Simulation summary

amorphous InGaZnO4 of low density (5.53 g/cm³), O atom (bonded to 1 In and 3 Zn; 3.12 Å from the defect) at interstitial H (charge +1; as a hydroxyl; nearest metals Zn at 2.4 Å, Ga at 2.7 Å, Zn at 2.8 Å, Ga at 2.8 Å and Zn at 2.9 Å)
functional: HSE06 on r2SCAN geometries
remark: such values missed their lab check; a learned potential made the glass
¹⁷O NMR quadrupolar coupling parameter C_Q: 3.06 MHz

amorphous InGaZnO_x (In/Ga/Zn molar ratio 4/1/1), O atom (bonded to 2 In and 1 Ga; 3.79 Å from the defect) at interstitial H (charge -1; as H on metal; nearest metals Zn at 1.8 Å, In at 1.8 Å, Zn at 3.2 Å, Ga at 3.4 Å and Ga at 3.7 Å)
functional: LAK on r2SCAN geometries
remark: such values missed their lab check; a learned potential made the glass; usually not the lowest form at this charge; includes a lasting rearrangement of the glass
¹⁷O NMR quadrupolar coupling parameter C_Q: 4.07 MHz

amorphous In-Ga-Zn oxide (In:Ga:Zn = 3:1:1), O atom (bonded to 3 In and 2 Zn; to 3 In and 1 Zn without the defect; 3.70 Å from the defect) at an O vacancy holding one H (charge -1; as H on metal; the missing O was bonded to 2 In and 1 Ga; nearest metals In at 2.0 Å, Ga at 2.2 Å, In at 2.3 Å, In at 3.4 Å and Ga at 3.6 Å)
functional: LAK on r2SCAN geometries
remark: such values missed their lab check; a learned potential made the glass; metals trap two of the electrons, and in HSE06 such forms are almost never as stable as charge +1
¹⁷O NMR quadrupolar coupling parameter C_Q: -2.24 MHz

a-Ga-Zn-O (cation ratio Ga:Zn = 5:1), O atom (bonded to 2 Ga and 1 Zn; 2.49 Å from the defect) at interstitial H (charge -1; as a hydroxyl; nearest metals Ga at 2.4 Å, Ga at 2.5 Å, Ga at 2.9 Å, Ga at 3.0 Å and Ga at 3.2 Å)
functional: LAK on r2SCAN geometries
remark: such values missed their lab check; a learned potential made the glass; metals trap two of the electrons; includes a lasting rearrangement of the glass
¹⁷O NMR quadrupolar coupling parameter C_Q: 4.16 MHz

a-Ga-Zn-O (cation ratio Ga:Zn = 2:1), O atom (bonded to 1 Ga and 2 Zn; 2.76 Å from the defect) at an O vacancy holding two H (charge +2; as one H on metal and a hydroxyl; the missing O was bonded to 2 Ga and 2 Zn; nearest metals Ga at 1.7 Å, Ga at 2.3 Å, Zn at 2.4 Å, Zn at 2.5 Å and Ga at 3.5 Å)
functional: HSE06 on r2SCAN geometries
remark: such values missed their lab check; a learned potential made the glass
¹⁷O NMR quadrupolar coupling parameter C_Q: -4.74 MHz

amorphous In-Ga-Zn oxide (In:Ga:Zn = 1:4:1), O atom (bonded to 3 Ga at 1.83 to 1.93 Å), defect-free, quenched sample 7
functional: LAK on r2SCAN geometries
remark: such values missed their lab check; a learned potential made the glass
¹⁷O NMR quadrupolar coupling parameter C_Q: 5.70 MHz

amorphous In-Ga-Zn oxide (In:Ga:Zn = 3:2:1), O atom (bonded to 3 In and 1 Zn; 2.95 Å from the defect) at an O vacancy holding one H (charge +1; as H on metal; the missing O was bonded to 1 Ga and 3 Zn; nearest metals Ga at 1.8 Å, Zn at 2.1 Å, Zn at 2.4 Å, Zn at 2.5 Å and In at 3.2 Å)
functional: r²SCAN
remark: such values missed their lab check; a learned potential made the glass; the sign means little, as η is near 1
¹⁷O NMR quadrupolar coupling parameter C_Q: 1.92 MHz
EFG asymmetry parameter η: 0.90

a-In-Ga-O (cation ratio In:Ga = 1:5), O atom (bonded to 1 In and 2 Ga; 2.17 Å from the defect) at an O vacancy (charge 0; the missing O was bonded to 1 In and 2 Ga; nearest metals Ga at 1.3 Å, Ga at 1.8 Å, In at 2.4 Å, Ga at 3.3 Å and Ga at 3.6 Å)
functional: r²SCAN
remark: such values missed their lab check; a learned potential made the glass
¹⁷O NMR quadrupolar coupling parameter C_Q: 5.91 MHz
EFG asymmetry parameter η: 0.75

amorphous In-Zn oxide (In:Zn = 1:2), O atom (bonded to 1 In and 3 Zn; 3.96 Å from the defect) at interstitial H (charge +1; as a hydroxyl; nearest metals Zn at 2.4 Å, Zn at 2.4 Å, Zn at 2.5 Å, Zn at 2.6 Å and In at 2.6 Å)
functional: HSE06 on r2SCAN geometries
remark: such values missed their lab check; a learned potential made the glass
¹⁷O NMR quadrupolar coupling parameter C_Q: -1.87 MHz

amorphous InGaZnO_x (In/Ga/Zn molar ratio 5/1/3), O atom (bonded to 2 In and 2 Zn; 3.54 Å from the defect) at an O vacancy holding two H (charge +2; as one H on metal and a hydroxyl; the missing O was bonded to 2 In, 1 Ga and 1 Zn; nearest metals In at 2.2 Å, Zn at 2.2 Å, In at 2.3 Å, Ga at 2.3 Å and In at 3.4 Å)
functional: r²SCAN
remark: such values missed their lab check; a learned potential made the glass
¹⁷O NMR quadrupolar coupling parameter C_Q: -2.62 MHz
EFG asymmetry parameter η: 0.61

a-Ga-Zn-O (cation ratio Ga:Zn = 1:2), O atom (bonded to 1 Ga and 2 Zn; 2.88 Å from the defect) at an O vacancy with one H 2.1 Å away (charge +1; as H on metal; the missing O was bonded to 3 Ga; the metals nearest to the vacant site are Ga at 1.9 Å, Ga at 2.2 Å, Ga at 2.4 Å, Zn at 2.6 Å and Zn at 2.7 Å)
functional: LAK on r2SCAN geometries
remark: such values missed their lab check; a learned potential made the glass
¹⁷O NMR quadrupolar coupling parameter C_Q: 4.20 MHz

a-In-Zn-O (cation ratio In:Zn = 1:5), O atom (bonded to 4 Zn at 1.92 to 1.99 Å), pristine, quenched model 4
functional: LAK on r2SCAN geometries
remark: such values missed their lab check; a learned potential made the glass
¹⁷O NMR quadrupolar coupling parameter C_Q: 2.48 MHz

amorphous InGaZnO_x (In/Ga/Zn molar ratio 2/3/1), O atom (bonded to 3 In and 1 Zn; 3.40 Å from the defect) at interstitial H (charge -1; as H on metal; nearest metals In at 1.9 Å, In at 2.0 Å, Ga at 2.7 Å, In at 3.1 Å and Zn at 3.2 Å)
functional: LAK on r2SCAN geometries
remark: such values missed their lab check; a learned potential made the glass; usually not the lowest form at this charge; includes a lasting rearrangement of the glass; the sign means little, as η is near 1
¹⁷O NMR quadrupolar coupling parameter C_Q: -1.84 MHz

amorphous In-Ga-Zn oxide (In:Ga:Zn = 1:2:1), O atom (bonded to 2 In and 1 Ga at 1.82 to 2.18 Å), defect-free, quenched sample 6
functional: LAK on r2SCAN geometries
remark: such values missed their lab check; a learned potential made the glass
¹⁷O NMR quadrupolar coupling parameter C_Q: 4.93 MHz

a-In-Ga-O (cation ratio In:Ga = 3:1), O atom (bonded to 3 In; to 4 In without the defect; 1.60 Å from the defect) at interstitial H (charge +1; as a hydroxyl; nearest metals In at 2.6 Å, In at 2.6 Å, In at 2.6 Å, In at 2.8 Å and In at 3.2 Å)
functional: HSE06 on r2SCAN geometries
remark: such values missed their lab check; a learned potential made the glass; includes a lasting rearrangement of the glass
¹⁷O NMR quadrupolar coupling parameter C_Q: -1.79 MHz

a-In-Zn-O (cation ratio In:Zn = 5:1), O atom (bonded to 3 In; 3.93 Å from the defect) at an O vacancy (charge +2; the missing O was bonded to 4 In; nearest metals In at 2.0 Å, In at 2.5 Å, In at 2.9 Å, In at 3.0 Å and Zn at 3.2 Å)
functional: r²SCAN
remark: such values missed their lab check; a learned potential made the glass; includes a lasting rearrangement of the glass
¹⁷O NMR quadrupolar coupling parameter C_Q: 3.99 MHz
EFG asymmetry parameter η: 0.30